r2SCAN+rVV10 predicts that BeBrCl in Ima2 has an elastic constant (C44) of 8.8 GPa, an elastic constant (C55) of 7.6 GPa and an elastic constant (C66) of 6.0 GPa. r2SCAN meta-GGA predicts that monoclinic intermetallic ScZr5 in Cm, No. 8 has an elastic constant (C46) of 4.5 GPa. r2SCAN+U gives CoGa2GeO6 in C2/c an elastic constant (C46) of 16.0 GPa. r2SCAN+U gives monoclinic SrMn3O13P3 in P21/m, No. 11 an elastic constant (C44) of 41.4 GPa, an elastic constant (C55) of 27.7 GPa, an elastic constant (C66) of 51.3 GPa, an elastic constant (C15) of -6.0 GPa, an elastic constant (C25) of -4.1 GPa and an elastic constant (C35) of 13.1 GPa.